DFT results

ordered Hf₀.₂₅Zr₀.₇₅Zn₂ [P3m1]
functional: DFT (r2SCAN)
density of states within about 0.4 eV of the Fermi level: 0.916 states/eV per atom

Ni₄CaO₈ [R-3m], Co-on-Ni substitution (site 1 of 2), 1 in every 8 substituted
functional: DFT (r2SCAN)
density of states within about 0.4 eV of the Fermi level: 0.397 states/eV per atom
spin polarisation near the Fermi level: 47.88 %
net spin moment of the cell: 2.913 μB
largest spin moment on one atom: 1.642 μB

SnCa₃ [P6₃/m], neutral Sn vacancy, 24-atom simulation cell
functional: DFT (r2SCAN)
density of states within about 0.4 eV of the Fermi level: 0.622 states/eV per atom

Ag6SnSb [P4/mmm]
functional: revTPSS
remark: doubtful
density of states within about 0.4 eV of the Fermi level: 0.282 states/eV per atom

Nb₂Ta₂HfC₅ [C2/m]
functional: DFT (r2SCAN)
density of states within about 0.4 eV of the Fermi level: 0.302 states/eV per atom

Co₄Fe [P-6m2]
functional: AM05
density of states within about 0.4 eV of the Fermi level: 1.349 states/eV per atom
spin polarisation near the Fermi level: -13.58 %
largest spin moment on one atom: 1.754 μB

Bi₂Ca₄Sb [I-42d]
functional: hybrid DFT (HSE06)
density of states within about 0.4 eV of the Fermi level: 0.510 states/eV per atom

Sb₃Te₂ [R-3m], I-on-Te substitution, 1 in every 26 substituted
functional: DFT-PBEsol
density of states within about 0.4 eV of the Fermi level: 0.486 states/eV per atom

CoSeS [P2₁3]
functional: r2SCAN+rVV10
density of states within about 0.4 eV of the Fermi level: 0.752 states/eV per atom

Zn₅Rh₂La [Immm]
functional: MS0
density of states within about 0.4 eV of the Fermi level: 0.449 states/eV per atom

IrFeTi₂ [P4/mmm], neutral Ti vacancy, 32-atom simulation cell
functional: MS0
density of states within about 0.4 eV of the Fermi level: 0.507 states/eV per atom
spin polarisation near the Fermi level: 39.92 %
net spin moment of the cell: 3.202 μB
largest spin moment on one atom: 1.039 μB

BiInPt₅ [P4/mmm], neutral Pt on the Bi site, 28-atom simulation cell
functional: r2SCAN+SOC
density of states within about 0.4 eV of the Fermi level: 0.585 states/eV per atom